r2SCAN run on Dy3FeGaS7 in P63 finished: rms displacement at 298 K (Dy, c) = 0.092 Å, rms displacement at 298 K (Dy, perpendicular to c) = 0.093 Å, rms displacement at 298 K (Fe, c) = 0.093 Å, rms displacement at 298 K (Fe, perpendicular to c) = 0.114 Å, rms displacement at 298 K (Ga, c) = 0.078 Å, rms displacement at 298 K (Ga, perpendicular to c) = 0.093 Å
r2SCAN run on Nd2MgSnO6 in P21/c, at a temperature of 600 K finished: lattice thermal conductivity = 2.6 W/(m K), isotopically pure lattice thermal conductivity = 2.6 W/(m K), lattice thermal conductivity in 100 nm grains = 2.1 W/(m K), lattice thermal diffusivity = 0.86 mm²/s, isochoric heat capacity = 3.07 MJ/(m³ K), heat capacity weighted anharmonic linewidth percent of frequency = 5.1